Simulation summary

PBEsol gives Au₄CdHgBr₈ (Amm2) (lattice parameters set to Ag₄CdHgBr₈ values) a median of the energy distribution of optical transitions of 5.335 eV.
PBEsol gives kesterite copper zinc germanium sulfide (I4̄) (under uniaxial strain of -1% in the [110] direction) a median of the energy distribution of optical transitions of 3.990 eV, a strain energy of 0.612 meV/atom and a uniaxial stress (tension positive) of -1.009 GPa.
rev-vdW-DF2 gives SnGeO₂ (Pc) ((010) biaxial strain, ε_∥ = +1%, ε_⊥ = 0) a median of the energy distribution of optical transitions of 4.681 eV, a strain energy of 0.270 meV/atom and a ⟨σ_∥⟩ (tension positive) of 0.508 GPa.
r²SCAN gives Y₅AgSe₈ (I4̄) (under +2.25% shear between [001] and [100]) a median of the energy distribution of optical transitions of 4.668 eV, a strain energy of 0.973 meV/atom and a shear stress of 0.579 GPa.
HSE06+BSE gives Mg₂Pb₂S₂TeSe (Pm) a median of the energy distribution of optical transitions of 3.650 eV.
r2SCAN+rVV10 gives InSbSSe₂ (P3m1) a median of the energy distribution of optical transitions of 3.417 eV.
TASK gives SnGe3Se3Te (Amm2) (+2% biaxial strain in the (100) plane) a median of the energy distribution of optical transitions of 2.282 eV.
TM predicts that Hg3BeS2Se2 (Cmm2) has a median of the energy distribution of optical transitions of 3.655 eV.
PBEsol predicts that high-pressure clinoenstatite (MgSiO3) (C2/c) (+2% biaxial strain in the (100) plane, other dimensions held) has a median of the energy distribution of optical transitions of 11.91 eV, a strain energy of 6.591 meV/atom and a ⟨σ_∥⟩ (tension positive) of 5.360 GPa.
mBJ predicts that Ba₂CdSe₂F₂ (P4̄m2) (under +3.6% shear between [100] and [001]) has a median of the energy distribution of optical transitions of 6.704 eV.
TASK predicts that alpha-PbO2-type tin dioxide (Pbcn) (under uniaxial strain of +1.2% in the [001] direction) has a median of the energy distribution of optical transitions of 11.23 eV.
GW (G0W0@HSE06) predicts that Mg₄SSe₂Te (Ama2) has a median of the energy distribution of optical transitions of 7.731 eV.